First-principles data

Q: What does r²SCAN molecular dynamics give for the Sb knock-on in Sb2Te3 (tetradymite structure, bonded to 6 Te, 140-atom cell at 0 K, at r2SCAN+rVV10's lattice, kicked about 3° off [0001], 53° from pointing at a bonded neighbour, on a line that passes 2.2 Å from the Te atom 4.8 Å ahead, one trajectory after a recoil of 4.38 eV)?
A: The recoil atom displacement after 8.04 fs is 0.21 Å, the recoil atom displacement after 11.76 fs is 0.31 Å, the recoil atom displacement after 16.13 fs is 0.42 Å, the recoil atom displacement after 25.19 fs is 0.64 Å, the recoil atom displacement after 35.01 fs is 0.86 Å and the recoil atom displacement after 52.52 fs is 1.18 Å.